First-principles data

At the HSE06 on r2SCAN geometries level, an In atom (bonded to 6 O; 3.46 Å from the defect) at an O vacancy holding one H (charge -1; as H on metal; the missing O was bonded to 3 In and 1 Ga; nearest metals Ga at 1.7 Å, In at 2.4 Å, In at 2.6 Å, In at 2.9 Å and In at 3.4 Å) in amorphous oxide with a metal composition of In:Ga:Zn = 3:1:1 (remark: such values missed their lab check, which had only other elements; a learned potential made the glass; it may ionize in a larger cell; metals trap two of the electrons, and in HSE06 such forms are almost never as stable as charge +1; includes a lasting rearrangement of the glass) shows a ¹¹⁵In quadrupolar coupling constant C_Q of 199 MHz.
According to harmonic transition-state theory on r2SCAN+rVV10//rev-vdW-DF2, CH3N(CH2)CHCHN(CH2)CH3* dissociation to CH3N(CH2)CHCN(CH2)CH3* + H* on Ni-terminated δ-Ni2Si(100) (cell axes ordered b < a < c) (remark: the same calculation in rev-vdW-DF2 missed its lab check on barriers) has a log10(k_f/s⁻¹) at 200 °C of 0.5, a log10(k_f/s⁻¹) at 300 °C of 2.8, a log10(k_f/s⁻¹) at 400 °C of 4.5 and a common logarithm of the rate constant of the back reaction in s⁻¹ per site, at 300 °C and unit coverages of 9.5.
According to r2SCAN+rVV10, rock salt ZnO with uncompensated vacancies on 2.08% of the O sites (no applied stress or strain, modeled with a Zn48O47 cell) has an effective coordination number of zinc of 5.9, a mean bond length around Zn of 2.127 Å, an effective coordination number of oxygen of 6.0 and a mean bond length around O of 2.127 Å.
According to RPBE ΔSCF on r2SCAN+rVV10 geometries, a surface Ru atom (bonded to 9 Ru, and to 2 C and Ru of the adsorbate; 0.2 Å above the adsorbate-free surface's top heavy atom) beside reacted RuCp2 (split into C10H9Ru (on Ru) and H (on Ru)) on bare (0001)-oriented ruthenium surface (adsorption density 0.99 nm⁻²) (remark: its lab check passed, but had no case like this; other products may be lower) has a Ru 3d5/2 core-level binding energy relative to E_F (calibrated against one experimental peak) of 279.95 eV and a Ru 3d5/2 relative binding energy (substrate line set to zero) of -0.05 eV.
According to r²SCAN, an O atom (bonded to 2 In and 1 Ga; 2.61 Å from the defect) at an O vacancy holding one H (charge +1; as H on metal; the missing O was bonded to 3 In and 1 Ga; nearest metals In at 2.0 Å, In at 2.2 Å, In at 2.3 Å, Ga at 2.8 Å and Zn at 3.2 Å) in amorphous oxide with a metal composition of In:Ga:Zn = 3:1:2 (remark: not checked against measurements; a learned potential made the glass; without the cell's charged background, about 0.2 eV higher per unit of positive charge; with the core hole its sign may differ) has an O 1s BE shift (initial state only) vs. mean O BE of the defect-free film of 0.09 eV and a change in the atom's initial-state O 1s binding energy on introducing the defect of 0.12 eV.
At the r2SCAN+rVV10 level, a 5-atom Mo cluster on bare TiN(100) (lowest form found, unreacted with the surface) (remark: this method missed its lab check; the program warned about an electronic state) shows an energy gain per atom on clustering of isolated adatoms (positive if clustering is favourable) of 1.97 eV, an energy to remove one atom from the cluster as an isolated adatom of 2.01 eV, an energy per atom above the bulk-metal reference of 2.02 eV, an average binding energy per atom of the supported cluster, free-atom reference (positive = bound) of 3.96 eV and an energy required to break up into separate 3- and 2-atom clusters on the surface of 3.18 eV.
According to HISS, an interstitial O2 molecule in amorphous Ga-Zn oxide (Ga:Zn = 1:2) (at a site beside a void where it rests at charge 0 as a triplet O2 molecule, with O bonded to no metal, and O bonded to no metal, Fermi level at the conduction band minimum, against O2 gas) (remark: a learned potential made the glass; not checked against measurements, and a related check on crystals missed; without dispersion; one site in one model; includes a lasting rearrangement of the glass) has a charged-state formation energy (q = -1) of -0.92 eV and a charged-state formation energy (q = -2) of -1.80 eV.
At the r2SCAN+rVV10//rev-vdW-DF2 level, NH2NH* decomposition to NH2* and NH* over the N-terminated (10-11) facet of epsilon-TaN (remark: the same calculation in rev-vdW-DF2 missed its lab check) shows an intrinsic activation energy of the surface step, from the adsorbed reactant of 0.36 eV.
At the PBE0-D3(BJ) level, the gas-phase reaction Ge(NMe2) → Ge + NMe2 shows a Ge-L bond length in the reactant (L = leaving ligand, bound through N) of 1.818 Å, a total Mayer-Wiberg bond order to the leaving ligand of 1.25, a relaxed force constant of the breaking bond of 364 N/m, a Q_Bader(L), L = leaving ligand, reactant geometry of -0.49 e and an electronic dissociation energy to unrelaxed fragments of 320 kJ/mol.
At the RPBE//rev-vdW-DF2 level, NHN adsorbed on Ir(111) (remark: the same calculation in rev-vdW-DF2 missed its lab check) shows a formation energy (reference species: NH3(g), H2(g)) of 2.23 eV.
According to HSE, Mn at the Zn position (MnZn) in zinc oxide (most stable geometry for each charge state) (remark: not checked against measurements) has a minimum principal component of the elastic dipole tensor, charge state +1, Fermi level at the valence band maximum (positive for expansion) of -0.9 eV, a middle eigenvalue of the elastic dipole tensor, charge state +1, E_F at the valence band maximum (positive for lattice expansion) of 2.3 eV and a maximum eigenvalue of the elastic dipole tensor P_ij for q = +1 and E_F = E_VBM (positive = expansive) of 4.5 eV.
According to r²SCAN, an In atom (neighbours O at 2.04, 2.06, 2.13, 2.18 and 2.31 Å; nearest metal Ga at 2.92 Å; 4.5 Å from the defect) at an O vacancy (charge +1; the missing O was bonded to 1 In and 3 Zn; nearest metals In at 2.1 Å, Zn at 2.1 Å, Zn at 2.4 Å, Zn at 3.0 Å and Zn at 3.1 Å) in amorphous InGaZnO4 with a low mass density of 4.75 g cm⁻³ (remark: a learned potential made the glass; it may ionize in a larger cell; this form is never the stable one in HSE06) has a l = 0 component of the spin population in the atom's PAW augmentation sphere of 0.008 electrons, a p-orbital spin population in the atom's PAW sphere of 0.003 electrons and a d-orbital spin population in the atom's PAW sphere of 0.000 electrons.
According to PBE0-D3(BJ)//ωB97X-D3(BJ), the gas-phase dissociative electron attachment e⁻ + AlMe2(nBu) → AlMe(nBu) + CH3⁻ (remark: not checked against measurements) has a thermochemical onset at 0 K of 3.47 eV.
At the ωB97M-V/C-PCM//B3LYP-D4 level, the aqueous cleavage of the Si-N bond of SiF3-NH2 (a cluster model of silicon nitride) by F⁻ (3 further explicit waters, etchant at 1 mol/L, associative path) (remark: this method missed its lab check) shows a G_rel of the reactant complex (RC) at 25 °C, with the infinitely separated reactants set to zero of 37.4 kJ/mol, a free energy of intermediate 1 (adduct) at 25 °C with respect to the separated reactants of -31.9 kJ/mol, a Gibbs energy of the Si–O bond-forming transition state (TS2) at 25 °C measured from the reactants at infinite separation of 6.3 kJ/mol, a G_rel of intermediate 2 (adduct, 25 °C, reference: reactants at infinite separation) of 3.7 kJ/mol, a ΔG(INT3, adduct) vs. separated reactants at 25 °C of -75.6 kJ/mol and a free energy of the Si–N bond-breaking transition state TS4 relative to the isolated reactants at 25 °C of -44.3 kJ/mol.
At the HSE06 ΔSCF level, an O atom (bonded to 2 Si at 1.59 to 1.60 Å with an angle of 142°; 5.5 Å into the amorphous SiO2 from the interface) in a stack of amorphous SiO2 on rutile SnO2(101) (remark: atoms' shifts narrowly missed their lab check; one small model of the interface; includes this model's interface dipole) shows a core-level O 1s binding-energy shift (relative to the mean line inside the rutile SnO2) of 0.91 eV.
At the r2SCAN+rVV10 level, polar orthorhombic (Pca21) ZrO2 with Sc on 18.8% of the cation sites and compensating vacancies on 4.69% of the O sites (stress-free, one quasi-random Zr26Sc6O61 cell, uniform polarization reversal with oxygen crossing the cation planes, through Pbcm) (remark: not checked against measurements; a more distorted form of the stress-free polar phase is lower) shows an energy barrier for polarization reversal of 136.8 meV per formula unit, an energy of the switched state referenced to the as-built state, dopants staying on the same sites of 9.0 meV per formula unit and a ferroelectric polarization P_s along c, half of the total reversal 2P_s of 68.5 μC cm⁻².